When manganese at a Σ13 (510)[001] symmetrical tilt grain boundary in body-centered cubic molybdenum (substitutional solute on the Mo site, 1.32 atoms nm⁻²) is calculated with r²SCAN + Landauer transport (remark: this method missed its lab check on pure metals' clean boundaries; the functionals differ widely on the added resistance; what a magnetic solute adds depends strongly on the functional; the functionals differ on the solute's moment; may not be converged), the specific resistance for spin-up electrons is 1.27 fΩ m² and the RA_↓ is 1.25 fΩ m².